Calculated properties

PrPt₂ (space group Fd3̄m, no. 227) | PET-OMat (a learned potential that was trained on PBE), at its own relaxed structure and not DFT's | E_f -1.03 eV per atom
B2 MgAg (space group Pm3̄m, no. 221) | PBE0 | E_f -0.23 eV per atom; vs observed: formation enthalpy -9.2 kcal/mol (298 K)
monoclinic neodymium dititanate (space group P2₁, no. 4) | r²SCAN+rVV10 | E_f -3.66 eV per atom
RbSn2Br5 (space group I4/mcm) | HSE06 | E_f -1.11 eV per atom
PbCu₂O₂ (space group C2/c, no. 15) | r²SCAN+rVV10 | E_f -0.81 eV per atom
K2Ca(CO3)2 (space group R-3m) | r²SCAN0 | E_f -2.20 eV per atom
BaCuTeF (space group P4/nmm, no. 129) | BLYP | E_f -2.00 eV per atom
c-zirconium(IV) nitride | r²SCANh | E_f -1.77 eV per atom
titanium dibromide (space group P3̄m1, no. 164) | vdW-DF2 | E_f -1.16 eV per atom; vs observed: formation enthalpy -402 kJ/mol (298.15 K)
PbFCl-type bismuth oxybromide | r²SCAN0 | E_f -1.19 eV per atom; vs observed: formation enthalpy -297 kJ/mol, or -1.03 eV/atom
lanthanum calcium oxyborate (space group Cm, no. 8) | rev-vdW-DF2 | E_f -3.15 eV per atom
CrB-type niobium monoboride (space group Cmcm, no. 63) | RPBE | E_f -0.79 eV per atom